{"formula": "Na2TiTeO6", "sg": "R-3", "xc": "HSE06", "atomic volume [Å3/atom]": 10.9}
{"formula": "In3Al2SbTe6", "sg": "C2/m", "xc": "SCAN+rVV10", "remark": "doubtful: it includes the strain energy of another functional's geometry", "formation energy from the elements [eV/atom]": -0.25}
{"formula": "P3O4Br", "sg": "P4/mmm", "xc": "mTASK", "remark": "doubtful: the gap is so narrow that the bands may be inverted", "hole eff. mass (directional harmonic avg.) [m_e]": 0.781}
{"formula": "NaLiAg2HfS4", "sg": "P-42m", "case": "+2% biaxial strain in the (001) plane", "xc": "evGW0@r2SCAN", "calculated energy band gap [eV]": 3.13}
{"formula": "Ta2NbMo3", "sg": "P4/mmm", "xc": "MS0", "calculated energy band gap [eV]": 0.00}
{"formula": "La2PtCuN", "sg": "P4/mmm", "xc": "PBEsol", "formation energy from the elements [eV/atom]": -0.84}
{"formula": "NbPd6Sb", "sg": "P4/mmm", "xc": "optB88-vdW", "formation energy from the elements [eV/atom]": -0.34}
{"formula": "TiW2C2", "sg": "Immm", "xc": "r2SCAN+D3(BJ)", "formation energy from the elements [eV/atom]": -0.38}